First-principles data

SnTe$_3$(110) surface (P4/nmm, tetragonal), film thickness 9.3 Å by DFT-PBEsol => average nearest-neighbour interatomic distance 2.985 Å, film thickness measured between the outermost atomic centers 6.189 Å, minimum atomic pair distance r$_{min}$ 2.947 Å
Co$_2$NiGe$_2$(11$\bar{2}$0) surface (P$\bar{6}$m2, hexagonal), film thickness 5.8 Å by DFT-r2SCAN (remark: not the ground state) => average nearest-neighbour interatomic distance 2.369 Å, film thickness measured between the outermost atomic centers 4.268 Å, minimum atomic pair distance r$_{min}$ 2.313 Å
AuCu4 (I4/m), (110) surface, 16.5 Å film by DFT-r2SCAN => average nearest-neighbour interatomic distance 2.520 Å, film thickness measured between the outermost atomic centers 15.43 Å, minimum atomic pair distance r$_{min}$ 2.455 Å
Mo$_2$WNb$_2$S$_{10}$ (Cm, monoclinic), 2D sheet, 2-layer by r2SCAN+D3(BJ) => average nearest-neighbour interatomic distance 2.412 Å, vertical distance between the top and bottom atoms 9.163 Å, average interlayer distance d 6.036 Å
Mg2ZnO3 (Ama2), (010) surface, 4.0 Å film by DFT-HSE06 => average nearest-neighbour interatomic distance 1.830 Å, film thickness measured between the outermost atomic centers 1.894 Å, minimum atomic pair distance r$_{min}$ 1.759 Å
IrRu(10$\bar{1}$0) surface (P$\bar{3}$m1, trigonal), film thickness 4.7 Å by DFT-r2SCAN => average nearest-neighbour interatomic distance 2.606 Å, film thickness measured between the outermost atomic centers 2.832 Å, minimum atomic pair distance r$_{min}$ 2.585 Å
Sn$_2$HfMg(10$\bar{1}$0) surface (R$\bar{3}$m, rhombohedral), film thickness 5.7 Å by DFT-r2SCAN => average nearest-neighbour interatomic distance 2.885 Å, film thickness measured between the outermost atomic centers 5.295 Å, minimum atomic pair distance r$_{min}$ 2.783 Å
CdFrP(100) surface (P4/nmm, tetragonal), film thickness 15.7 Å by DFT-HSE06 => average nearest-neighbour interatomic distance 2.974 Å, film thickness measured between the outermost atomic centers 14.22 Å, minimum atomic pair distance r$_{min}$ 2.524 Å
SbTeCl (P3m1), sheet, 1 layer by r2SCAN+D3(BJ) => average nearest-neighbour interatomic distance 2.905 Å, vertical distance between the top and bottom atoms 3.321 Å, cell parameter a 4.156 Å
RuAl2 (Fddd), (001) surface, 6.6 Å film by DFT-r2SCAN => average nearest-neighbour interatomic distance 2.569 Å, film thickness measured between the outermost atomic centers 4.507 Å, minimum atomic pair distance r$_{min}$ 2.516 Å
Sn$_3$Pd$_2$Mg$_8$(100) surface (Cmmm, orthorhombic), film thickness 13.0 Å by DFT-r2SCAN => average nearest-neighbour interatomic distance 2.778 Å, film thickness measured between the outermost atomic centers 12.53 Å, minimum atomic pair distance r$_{min}$ 2.703 Å
Ba3SiCl2 (Immm), (100) surface, 4.7 Å film by DFT-r2SCAN => average nearest-neighbour interatomic distance 3.029 Å, film thickness measured between the outermost atomic centers 2.305 Å, minimum atomic pair distance r$_{min}$ 2.967 Å
Zr2Ni3Sn2 (R3m), (11-20) surface, 6.5 Å film by DFT-r2SCAN => average nearest-neighbour interatomic distance 2.595 Å, film thickness measured between the outermost atomic centers 4.627 Å, minimum atomic pair distance r$_{min}$ 2.507 Å
Ga$_2$InScN$_4$(010) surface (C2/m, monoclinic), film thickness 6.3 Å by DFT-r2SCAN => average nearest-neighbour interatomic distance 1.996 Å, film thickness measured between the outermost atomic centers 5.129 Å, minimum atomic pair distance r$_{min}$ 1.927 Å
Ga$_5$Mn$_2$Ti(100) surface (I4/mmm, tetragonal), film thickness 7.6 Å by DFT-PBEsol => average nearest-neighbour interatomic distance 2.567 Å, film thickness measured between the outermost atomic centers 6.064 Å, minimum atomic pair distance r$_{min}$ 2.479 Å
MoZrN(100) surface (P4/nmm, tetragonal), film thickness 4.8 Å by DFT-r2SCAN => average nearest-neighbour interatomic distance 2.105 Å, film thickness measured between the outermost atomic centers 3.134 Å, minimum atomic pair distance r$_{min}$ 2.028 Å
Hf2S (P63/mmc), (10-11) surface, 5.6 Å film by DFT-r2SCAN => average nearest-neighbour interatomic distance 2.553 Å, film thickness measured between the outermost atomic centers 4.583 Å, minimum atomic pair distance r$_{min}$ 2.504 Å
Sc4IrCu2Al (R-3m), (10-10) surface, 5.3 Å film by DFT-r2SCAN => average nearest-neighbour interatomic distance 2.636 Å, film thickness measured between the outermost atomic centers 4.403 Å, minimum atomic pair distance r$_{min}$ 2.519 Å
SnGaBa$_2$As(010) surface (P2$_1$/m, monoclinic), film thickness 9.2 Å by DFT-r2SCAN => average nearest-neighbour interatomic distance 2.776 Å, film thickness measured between the outermost atomic centers 7.119 Å, minimum atomic pair distance r$_{min}$ 2.361 Å
NiIr$_3$(100) surface (I4/mmm, tetragonal), film thickness 3.7 Å by DFT-r2SCAN => average nearest-neighbour interatomic distance 2.507 Å, film thickness measured between the outermost atomic centers 1.807 Å, minimum atomic pair distance r$_{min}$ 2.507 Å
MgCd2SSe2 (Imm2), (010) surface, 12.6 Å film by DFT-HSE06 => average nearest-neighbour interatomic distance 2.541 Å, film thickness measured between the outermost atomic centers 10.83 Å, minimum atomic pair distance r$_{min}$ 2.488 Å
Pb5S2SeTe2 (Imm2), (010) surface, 9.3 Å film by DFT-HSE06 => average nearest-neighbour interatomic distance 2.935 Å, film thickness measured between the outermost atomic centers 6.444 Å, minimum atomic pair distance r$_{min}$ 2.802 Å
PdMnSrAs$_2$(100) surface (I$\bar{4}$m2, tetragonal), film thickness 6.2 Å by DFT-PBEsol => average nearest-neighbour interatomic distance 2.555 Å, film thickness measured between the outermost atomic centers 4.774 Å, minimum atomic pair distance r$_{min}$ 2.337 Å
CuLa$_3$(100) surface (Pnma, orthorhombic), film thickness 3.5 Å by DFT-r2SCAN => average nearest-neighbour interatomic distance 2.889 Å, film thickness measured between the outermost atomic centers 2.993 Å, minimum atomic pair distance r$_{min}$ 2.699 Å
CuAsSe$_2$ (Pnma, orthorhombic), 2D sheet, 1-layer slab by r2SCAN+D3(BJ) => average nearest-neighbour interatomic distance 2.344 Å, vertical distance between the top and bottom atoms 5.176 Å, cell parameter a 3.762 Å, b-axis length 6.239 Å
Ga$_2$InNi$_2$, (10$\bar{1}$0) surface slab, about 11 Å thick, orientation given in the ordered crystal's axes, with zinc in place of the outermost gallium by DFT-PBEsol => average nearest-neighbour interatomic distance 2.389 Å, vertical distance between the top and bottom atoms 9.422 Å, substituent–host nearest-neighbor distance in the film 2.334 Å
MgAg2Cu (I4/mmm), (100) surface, 8.0 Å film by DFT-r2SCAN => average nearest-neighbour interatomic distance 2.738 Å, film thickness measured between the outermost atomic centers 6.193 Å, minimum atomic pair distance r$_{min}$ 2.696 Å
Ru$_3$TiP$_2$(010) surface (Pmc2$_1$, orthorhombic), film thickness 20.4 Å by DFT-r2SCAN => average nearest-neighbour interatomic distance 2.333 Å, film thickness measured between the outermost atomic centers 18.81 Å, minimum atomic pair distance r$_{min}$ 2.214 Å
Mg2Ag3In (Cmmm), (010) surface, 6.9 Å film by DFT-r2SCAN => average nearest-neighbour interatomic distance 2.844 Å, film thickness measured between the outermost atomic centers 4.849 Å, minimum atomic pair distance r$_{min}$ 2.794 Å
Sc$_2$SbAsSTe$_5$, 2D sheet by DFT-r2SCAN => average nearest-neighbour interatomic distance 2.698 Å, vertical distance between the top and bottom atoms 7.098 Å, cell parameter a 4.030 Å, b-axis length 7.303 Å, mean bond length at the Sb site for 6-fold coordination 3.083 Å, mean bond length at the As site for 6-fold coordination 3.045 Å
Y$_2$SiS(100) surface (I4$_1$/amd, tetragonal), film thickness 11.2 Å by DFT-r2SCAN => average nearest-neighbour interatomic distance 2.804 Å, film thickness measured between the outermost atomic centers 8.764 Å, minimum atomic pair distance r$_{min}$ 2.759 Å
AuPS$_2$ (Pm, monoclinic), 2D sheet, 1-layer slab by HSE06+D3 => average nearest-neighbour interatomic distance 2.103 Å, vertical distance between the top and bottom atoms 2.930 Å, cell parameter a 3.218 Å, b-axis length 5.532 Å